Calculated properties

| formula | symmetry | case | theory | remark | result | lab value |
|---|---|---|---|---|---|---|
| wurtsalt ZnZrN2(11-20) | P3m1 | 9.8 Å thick film | LDA | doubtful: it includes the strain energy of another functional's geometry | surface energy γ 1.69 J/m² | - |
| tetragonal intermetallic FeCoSn2 | P4/mmm | - | WC | - | density of states within about 0.4 eV of the Fermi energy 0.801 states/eV per atom; degree of spin polarisation around E_F -6.40 %; highest spin magnetic moment among all atomic sites 1.117 μB; MAE per atom (> 0 for easy axis) 0.020 meV per atom; MAE density (easy axis if positive) 0.220 MJ/m³; μ_orb of the most magnetic element 0.052 μB | - |
| PtSi | I4/mcm | (101) surface, 8.0 Å film | HSE | - | computed energy band gap 0.00 eV | bulk PtSi (B31, Pnma): band gap 0 eV (a metal, no gap) |
| cubic intermetallic HfZrWIr | F-43m | - | HSE | - | cell volume per atom 17.7 Å³ per atom | - |